formula & symmetry & case & method & remark & result \\
\hline
YNbNi$_{2}$Sn$_{2}$ & R3m, No. 160 & Ba-on-Y substitution, 1 in 4 & r2SCAN & doubtful & energy of substitution 2.68 eV \\
Ag$_{2}$CuSbSe$_{4}$ & I$\bar{4}$2m, No. 121 & (100) surface plane, 8.6 Å film & HISS & doubtful: it includes the strain energy of another functional's geometry & surface energy 0.60 J/m2 \\
A15 V$_{3}$Au & - & Sb-on-Au substitution, 25% Sb & r2SCAN & - & cell length a 4.857 angstrom; average bond length at the dopant site (12 nearest neighbors) 2.686 angstrom; relative change in volume per atom 1.064 % \\
Ca$_{2}$Pt$_{6}$Si$_{3}$ & P31m, No. 157 & In-on-Si substitution, 1 in 9 & r2SCAN & - & energy of substitution 1.34 eV \\
Cu10Sn5Te13I2 & P1 & far pair & HSE06 & doubtful: the average over energy may be far from the value at the Fermi level itself, and can even change the other way & N(E) within ~0.4 eV of E$_{F}$ 0.213 states/eV per atom \\
PtCu & Pmc2$_{1}$, No. 26 & (110) surface plane, 11.4 Å film & optPBE-vdW & - & N(E) within ~0.2 eV of E$_{F}$ 0.783 states/eV per atom \\
ordered ScTe$_{0.5}$S$_{0.5}$ & P6$_{3}$/mmc, No. 194 & - & r2SCAN & - & N(E) within ~0.4 eV of E$_{F}$ 0.397 states/eV per atom \\
TiPt$_{5}$Au$_{3}$ & Imm2, No. 44 & - & r2SCAN & - & density ρ 18.73 g/cm³; mean nearest-neighbor separation 2.745 angstrom; cell length a 3.944 angstrom; lattice constant b 8.528 angstrom; unit-cell parameter c 8.506 angstrom; avg. distance from Pt to its 12 NNs 2.827 angstrom \\
rock-salt titanium nitride & Fm$\bar{3}$m, No. 225 & Cr-on-Ti substitution, 1 in 16 & HSE06 & - & N(E) within ~0.4 eV of E$_{F}$ 0.281 states/eV per atom; spin polarization around the Fermi energy -2.54 %; highest spin moment of any atom 2.486 μ_B \\
Hf$_{2}$ZrSn$_{2}$S$_{10}$ & Cm, No. 8 & 2D sheet, 2 layers & r2SCAN+rVV10 & - & CBM effective mass 0.50 mₑ \\
CeIrSn & P-62m & Fe substituting for Ir (next to 3 Ce and 6 Sn), 1 in 9 & PBEsol & doubtful & N(E) within ~0.4 eV of E$_{F}$ 2.794 states/eV per atom \\
SnGe$_{5}$ & P$\bar{3}$m1, No. 164 & neutral Ge-site vacancy (site 3 of 5), 36-atom cell & LDA & doubtful & N(E) within ~0.4 eV of E$_{F}$ 0.222 states/eV per atom \\